Within r2SCAN-D4//ωB97X-D3(BJ), the gas-phase dissociative electron attachment e⁻ + WF6(NHMe2) → WF5(NHMe2)⁻ + F (remark: not checked against measurements) is found to have a thermochemical threshold energy at 0 K of 3.00 eV.
Within B2GP-PLYP-D3(BJ)//ωB97X-D3(BJ), the electron-induced dipolar dissociation of gaseous Mg(NCO)2 into Mg(NCO)⁺ and NCO⁻ (remark: not checked against measurements) is found to have a thermochemical threshold energy at 0 K of 9.05 eV.
the electron-attachment-induced cleavage of vapor-phase C2HCl3 into neutral CCl2CH and the atomic chlorine anion (parent molecule: trichloroethylene) was studied in r2SCAN-D4//ωB97X-D3(BJ) (remark: not checked against measurements), where its thermochemical threshold energy at 0 K equals 0.33 eV.
Within B2GP-PLYP-D3(BJ)//ωB97X-D3(BJ), the process NH2I(g) + e⁻ → NHI(g) + H⁺(g) + 2e⁻ (remark: not checked against measurements) is found to have a thermochemical threshold energy at 0 K of 17.55 eV.
the electron-attachment-induced cleavage of vapor-phase SiFBrI2 into neutral SiFBrI and the atomic iodine anion was studied in B2GP-PLYP-D3(BJ)//ωB97X-D3(BJ) (remark: not checked against measurements), where its thermochemical threshold energy at 0 K equals 0.11 eV.
Within ωB97M-V//ωB97X-D3(BJ), the electron-attachment-induced cleavage of vapor-phase MoH2Cl into neutral MoHCl and the atomic hydrogen anion (remark: not checked against measurements) is found to have a thermochemical threshold energy at 0 K of 1.70 eV.
Within r2SCAN-D4//ωB97X-D3(BJ), the gas-phase dissociative ionization e⁻ + SiCl3(dmp) → SiCl2(dmp) + Cl⁺ + 2 e⁻ (dmp: 3-dimethylaminopropyl) (remark: not checked against measurements) is found to have a thermochemical threshold energy at 0 K of 17.38 eV.
the gas-phase DI channel e⁻ + ScF3 → 2e⁻ + ScF2⁺ + F was studied in r2SCAN-D4//ωB97X-D3(BJ) (remark: not checked against measurements), where its thermochemical threshold energy at 0 K equals 13.69 eV.
Within B2GP-PLYP-D3(BJ)//ωB97X-D3(BJ), the gas-phase ion-pair dissociation e⁻ + GeF4(PH3) → GeF3(PH3)⁺ + F⁻ + e⁻ (remark: not checked against measurements) is found to have a thermochemical threshold energy at 0 K of 8.76 eV.
dissociative electron capture by gaseous SiFI to give SiI⁻ and atomic fluorine was studied in PBE0-D3(BJ)//ωB97X-D3(BJ) (remark: not checked against measurements), where its thermochemical threshold energy at 0 K equals 4.36 eV.
dissociative electron capture by gaseous SOCl2 to give SOCl⁻ and atomic chlorine was studied in PBE0-D3(BJ)//ωB97X-D3(BJ) (remark: not checked against measurements; a ground state's spin is unsure), where its thermochemical threshold energy at 0 K equals 0.45 eV.
the gas-phase dissociative electron attachment e⁻ + HNsBu2 → CH3CHNHCH(CH3)CH2CH3 + C2H5⁻ (parent molecule: di-sec-butylamine) was studied in r2SCAN-D4//ωB97X-D3(BJ) (remark: not checked against measurements), where its thermochemical threshold energy at 0 K equals 3.35 eV.
the gas-phase dissociative electron attachment e⁻ + AlMe(PH3) → Al(PH3)⁻ + CH3 was studied in CCSD(T)//ωB97X-D3(BJ) (remark: not checked against measurements), where its thermochemical threshold energy at 0 K equals 2.41 eV.
Within r2SCAN-D4//ωB97X-D3(BJ), the electron-attachment-induced cleavage of vapor-phase SnF2 into neutral SnF and the atomic fluorine anion (remark: not checked against measurements) is found to have a thermochemical threshold energy at 0 K of 1.97 eV.
the gas-phase DI channel e⁻ + RuO(OH) → 2e⁻ + Ru(OH)⁺ + O was studied in r2SCAN-D4//ωB97X-D3(BJ) (remark: not checked against measurements; a ground state's spin is unsure), where its thermochemical threshold energy at 0 K equals 13.06 eV.
the gas-phase ion-pair formation e⁻ + BHEt2 → BHEt⁺ + C2H5⁻ + e⁻ was studied in ωB97M-V//ωB97X-D3(BJ) (remark: not checked against measurements), where its thermochemical threshold energy at 0 K equals 11.31 eV.
the gas-phase dissociative ionization e⁻ + SnMe2(SiH3) → SnMe2⁺ + SiH3 + 2 e⁻ was studied in CCSD(T)//ωB97X-D3(BJ) (remark: not checked against measurements), where its thermochemical threshold energy at 0 K equals 9.37 eV.
Within ωB97M-V//ωB97X-D3(BJ), the gas-phase ion-pair dissociation e⁻ + NbF2Cl → NbF2⁺ + Cl⁻ + e⁻ (remark: not checked against measurements) is found to have a thermochemical threshold energy at 0 K of 8.77 eV.
the gas-phase dissociative ionization e⁻ + ZrCl3(StBu) → ZrCl2(StBu)⁺ + Cl + 2 e⁻ was studied in ωB97M-V//ωB97X-D3(BJ) (remark: not checked against measurements), where its thermochemical threshold energy at 0 K equals 11.58 eV.
Within r2SCAN-D4//ωB97X-D3(BJ), the gas-phase dissociative electron attachment e⁻ + MnCl(CO)2 → MnCl(CO)⁻ + CO (remark: not checked against measurements) is found to have a thermochemical threshold energy at 0 K of -0.60 eV.
Within r2SCAN-D4//ωB97X-D3(BJ), the gas-phase dissociative ionization e⁻ + PdMe → Pd + CH3⁺ + 2 e⁻ (remark: not checked against measurements) is found to have a thermochemical threshold energy at 0 K of 12.25 eV.
Within PBE0-D3(BJ)//ωB97X-D3(BJ), the reaction HfF3(NH3)(g) + e⁻ → HfF3⁻(g) + NH3(g) (remark: not checked against measurements) is found to have a thermochemical threshold energy at 0 K of -0.24 eV.
Within r2SCAN-D4//ωB97X-D3(BJ), the gas-phase dissociative ionization e⁻ + Pt(CO)2(NCMe) → Pt(CO)(NCMe)⁺ + CO + 2 e⁻ (NCMe: acetonitrile) (remark: not checked against measurements) is found to have a thermochemical threshold energy at 0 K of 8.94 eV.
Within PBE0-D3(BJ)//ωB97X-D3(BJ), the gas-phase ion-pair formation e⁻ + HfCl2(NEt2) → HfCl2⁻ + NEt2⁺ (rearranged) + e⁻ (remark: not checked against measurements) is found to have a thermochemical threshold energy at 0 K of 7.97 eV.